Simulation summary

roaldite (Fe₄N), (310) surface
functional: r2SCAN
work function: 4.08 eV

ZrV₂O₆ [#61]
functional: r²SCAN+U+rVV10
energy of formation: -2.90 eV/atom

InCrBr₇ [#2]
functional: r²SCAN+U+rVV10
energy above competing phases: 11 meV/atom

Mn₂CoAl₂Ge [#123]
functional: r2SCAN
density: 6.14 g/cm³
cohesive energy: 3.97 eV/atom
states at Fermi level: 0.455 per eV per atom

Mn5AgAs2 [P2/c]
functional: r²SCAN+rVV10
volume: 15.3 Å³/atom

ScRhTiO₆ [#149]
functional: r²SCAN+U
largest atomic moment: 0.76 μB
magnetisation: 0.00 T
lead of parallel spins over the best other order: -22 meV per magnetic atom

chalcopyrite ZnGeSb₂
functional: r2SCAN
energy of formation: -0.06 eV/atom

L21 Fe₂VGe, double counting: fixed, bands: pbesol, kelvin: 600
functional: PBEsol+DMFT at 600 K with a fixed double counting
magnetic ions' share of the states at the poorer edge of the gap by DMFT, taken as 0 if there is no gap or a wide band sets it: 0.00 %

LiV₂Co₂Pd₇ [#123]
functional: PBEsol
density: 10.15 g/cm³
energy above competing phases: 55 meV/atom
states at Fermi level: 0.83 per eV per atom

AsTeCl [#62]
functional: r²SCAN+rVV10
volume: 26.8 Å³/atom

LaAu₂InO₄ [#13]
functional: r2SCAN
calculated band gap: 0.54 eV

SrHfSe₃ [#63]
functional: r2SCAN
electronic permittivity by r2SCAN: 8.30

ScAs₃S₆ [#2]
functional: r²SCAN+rVV10
volume: 22.6 Å³/atom

TaSiO₄ [#4]
functional: r2SCAN
volume: 12.6 Å³/atom

K3AlSb2 [Ibam]
functional: G0W0 with spin-orbit coupling
calculated band gap: 1.86 eV

Mn₇Cu₂Ga₃ (010) surface [#71]
functional: r2SCAN
work function: 4.29 eV

MnRhZnSn [#119]
functional: r2SCAN
net moment: 1.03 μB/atom

AgBi₂GaO₅ [#4]
functional: r²SCAN+rVV10
net moment: 0.00 μB/atom

Cs₃Au₃Bi₂ [#166]
functional: HSE06 with spin-orbit coupling
band gap with spin-orbit coupling in HSE06: 1.42 eV
spin splitting at the valence edge in HSE06: 0.000 meV
linear coefficient of the valence edge's spin splitting in HSE06: 0.00 eV Å
share of Rashba's pattern in the valence edge's spins in HSE06: 0.00 %
spin splitting at the conduction edge in HSE06: 0.000 meV
linear coefficient of the conduction edge's spin splitting in HSE06: 0.00 eV Å

BiMoSbSe₅ [#160]
functional: r²SCAN+rVV10
net moment: 0.00 μB/atom

Zn₂MoTc₂N₆ [#1]
functional: r2SCAN
bulk modulus: 223 GPa

Nb₆VGe [#200]
functional: r2SCAN
density: 8.24 g/cm³
energy above competing phases: 10 meV/atom
cohesive energy: 6.09 eV/atom
states at Fermi level: 0.67 per eV per atom

HfV₂Co [#51]
functional: r2SCAN
energy of formation: -0.15 eV/atom

Y₂CoSnO₆ [#146]
functional: r²SCAN+U+rVV10
energy of formation: -2.78 eV/atom